Simulation summary

Task: estimate the RPBE result for TiAlGa2O6 (R3) (remark: doubtful).
Answer: density of states within about 0.4 eV of the Fermi level 0.302 states/eV per atom and spin polarisation near the Fermi level 96.26 %

Q: What does r2SCAN meta-GGA give for a Co atom occupying a Ni lattice site (CoNi) (next to 4 Pt and 6 Si) in Pt₄Ni₄Ge₃Si₅ (No. 6) (substituted fraction x = 1/8)?
A: The density of states within about 0.4 eV of the Fermi level is 0.254 states/eV per atom.

Q: What does DFT (PBEsol) give for a Mn atom occupying a Nb lattice site (MnNb) in D022 niobium trialuminide (20% Mn doping)?
A: The density of states within about 0.4 eV of the Fermi level is 0.190 states/eV per atom, the spin polarisation near the Fermi level is 6.47 %, the net spin moment of the cell is 1.958 μB and the largest spin moment on one atom is 2.098 μB.

Task: estimate the r2SCAN meta-GGA result for a P atom occupying a Ge lattice site (PGe) (site 1 of 5) in ordered Sn₀.₂₅Ge₀.₆₂₅Si₀.₁₂₅ (No. 156) (20% P doping).
Answer: density of states within about 0.4 eV of the Fermi level 0.332 states/eV per atom

Q: What does DFT (PBE) give for a neutral Ga monovacancy (VGa) in FeGa₂Se₄ (No. 111) (supercell size: 28 atoms)?
A: The density of states within about 0.4 eV of the Fermi level is 0.406 states/eV per atom, the net spin moment of the cell is 0.000 μB and the largest spin moment on one atom is 3.223 μB.

Q: What does r2SCAN meta-GGA give for a Ta atom occupying a W lattice site (TaW) in MoW₂N₃ (No. 155) (12.5% Ta doping)?
A: The density of states within about 0.4 eV of the Fermi level is 0.509 states/eV per atom.

Task: estimate the DFT (PBEsol) result for Ti₃NbSi₈ (No. 38).
Answer: density of states within about 0.4 eV of the Fermi level 0.334 states/eV per atom

Q: What does DFT (PBEsol) give for a Zn atom occupying an Al lattice site (ZnAl) (9-fold site) in Mn₃Ir₂Al₃ (No. 187) (16.7% Zn doping)?
A: The density of states within about 0.4 eV of the Fermi level is 0.538 states/eV per atom, the net spin moment of the cell is 20.3 μB and the largest spin moment on one atom is 3.408 μB.

Task: estimate the rev-vdW-DF2 result for a Sb atom occupying a Si lattice site (SbSi) (next to 5 Si, 2 Ta and 3 W) in TaWGeSi₃ (No. 38) (substituted fraction x = 1/18).
Answer: density of states within about 0.4 eV of the Fermi level 0.262 states/eV per atom

Task: estimate the RPBE result for Al₄Co₃Ru (No. 229).
Answer: density of states within about 0.4 eV of the Fermi level 0.401 states/eV per atom and energy of mixing from AlRu and AlCo in the Pm-3m structure -16.08 meV/atom

Task: estimate the DFT (PBEsol) result for a Nb atom occupying a Hf lattice site (NbHf) in a sheet of HfSeTe (8.33% Nb doping).
Answer: density of states within about 0.4 eV of the Fermi level 0.297 states/eV per atom

Q: What does LAK give for a Te atom occupying a Sb lattice site (TeSb) in CaZn₂Sb₂ (No. 164) (substituted fraction x = 1/12)?
A: The density of states within about 0.4 eV of the Fermi level is 0.166 states/eV per atom.

Q: What does DFT (PBEsol) give for VFe₃N (No. 123) (remark: doubtful)?
A: The density of states within about 0.4 eV of the Fermi level is 1.039 states/eV per atom, the spin polarisation near the Fermi level is -15.08 % and the largest spin moment on one atom is 2.221 μB.

Task: estimate the LDA+U result for EuCd₂As₂ (No. 164).
Answer: density of states within about 0.4 eV of the Fermi level 0.034 states/eV per atom, spin polarisation near the Fermi level 51.83 % and largest spin moment on one atom 6.746 μB

Task: estimate the DFT-LDA result for a neutral Ga-on-As antisite in GaAlAsBi (R3m) (28-atom cell).
Answer: density of states within about 0.4 eV of the Fermi level 0.213 states/eV per atom

Task: estimate the DFT (PBEsol) result for Co3Ni2Si10 (C2/m).
Answer: density of states within about 0.4 eV of the Fermi level 0.210 states/eV per atom

Q: What does DFT-LDA give for ordered Ge₂.₅Si₀.₅C (No. 156)?
A: The density of states within about 0.4 eV of the Fermi level is 0.123 states/eV per atom.

Q: What does rSCAN give for Hf₅TiN₆ (No. 123)?
A: The density of states within about 0.4 eV of the Fermi level is 0.324 states/eV per atom.

Q: What does DFT (PBE) give for Se substituting for As (site 1 of 4) in In2AsSb (P4mm) (1 in 8)?
A: The density of states within about 0.4 eV of the Fermi level is 0.452 states/eV per atom.

Q: What does GFN1-xTB (tight binding) give for a Sc atom occupying a Nb lattice site (ScNb) in NbMoS₄ (No. 187) (substituted fraction x = 1/4)?
A: The density of states within about 0.4 eV of the Fermi level is 0.381 states/eV per atom.

Q: What does r2SCAN meta-GGA give for a neutral Ti monovacancy (VTi) (site 1 of 2) in ordered TiSi₀.₅Ge₀.₅ (No. 47) (32-atom supercell, -1.2% in-plane biaxial strain, (100)-oriented in the ordered crystal's frame)?
A: The density of states within about 0.4 eV of the Fermi level is 0.605 states/eV per atom.

Q: What does DFT (PBEsol) give for PtPd₃Ge₂Si₂ (No. 6)?
A: The density of states within about 0.4 eV of the Fermi level is 0.266 states/eV per atom.

Task: estimate the DFT (PBEsol) result for Ge substituting for Si in a sheet of SnSiTe (25% Ge).
Answer: density of states within about 0.4 eV of the Fermi level 0.459 states/eV per atom

Task: estimate the r2SCAN meta-GGA result for Cl substituting for C in Hf2CN (P-1) (1 in 8).
Answer: density of states within about 0.4 eV of the Fermi level 0.240 states/eV per atom